Compound; Functional; Interface energy [J/m²]
interface between RhSi and AlAs(110); r2SCAN; 1.23
interface between ErSi and Si(110), with interfacial Sb; r2SCAN; 0.99
interface between TiRh3 and GaN(000-1); r2SCAN; 1.35
interface between VNi2 and AlGaN2(0001); r2SCAN; 1.86
interface between ErSb and Ga2AsSb(001); r2SCAN; 0.47
interface between PdSn3 and c-BN(110); r2SCAN; 3.41
interface between Ti2N and 6H-SiC(000-1); r2SCAN; 1.95
ScSb on 4H-SiC(000-1); r2SCAN; 1.56
interface between NbPt2 and β-Ga2O3(-201); r2SCAN; 1.52
interface between ZrNi3 and GaAs(001); r2SCAN; 0.79
PtIn2 on Ge(110); r2SCAN; 0.86
interface between Ti2Pd3 and SiGe(001); r2SCAN; 0.28
interface between Hf5Si3 and GaAs(001); r2SCAN; 0.44
ScIn3 on diamond(110); r2SCAN; 3.76
interface between TiB2 and SiGe(110); r2SCAN; 2.06
interface between ZrGe2 and CdSe(0001); r2SCAN; -0.68